Computed values

Compound, Space group, System, Method, Remark, Result, experiment
Pd1 S2 V1, P-6m2, "neutral Vac_Pd center, 36-atom cell, chemical potentials of the pure elements", OFR2, doubtful: it includes the strain energy of another functional's geometry, ΔEf 0.88 eV, -
Ge1 S2, Fdd2, "Bi_Ge center (site 1 of 2), on 1 of 12 sublattice sites", N12, -, calculated widest band gap in the vicinity of the Fermi level 1.665 eV; calculated highest occupied to lowest unoccupied eigenvalue gap 0.206 eV, "undoped Ge1 S2 (amorphous, glass): optical gap 3.2 eV (approximate)"
Ag1 Fe2 S3 (010), P2_1/c, film thickness 9.2 Å, HSE06 hybrid DFT, -, N(E) within ~0.2 eV of EF 0.172 states/eV per atom; spin polarisation in the vicinity of the Fermi level 99.69 %; largest local magnetic moment (spin contribution) 3.328 μB, -
Al6 As5 P1, P-4m2, "neutral As_Al center (site 2 of 3), 48 atoms per supercell", DFT (PBEsol), -, average outward displacement of the defect's nearest neighbors 0.130 Å; greatest distance moved by any host atom 0.133 Å, -